{"formula": "tetragonal Br2ClPY2", "sg": "P4/mmm, #123", "xc": "PBEsol", "formation energy referenced to the P4/mmm phases of Y2PCl3 and Y2PBr3 [meV/atom]": -17.20}